| Compound | Space group | System | Method | Remark | Surface formation energy [J/m²] |
|---|---|---|---|---|---|
| rhombohedral ordered Cs0.5Na0.5Cl | R-3m, rhombohedral | (11-20) slab, slab thickness = 11.1 Å | PBEsol | doubtful: it includes the strain energy of another functional's geometry | 0.19 |